Simulation summary

r2SCAN+rVV10 gives NiPd3Ge4 (Cc) (remark: doubtful: it includes the strain energy of another functional's geometry) an enthalpy of mixing ΔH_mix from the Pnma end members NiGe and PdGe of 25.85 meV atom⁻¹.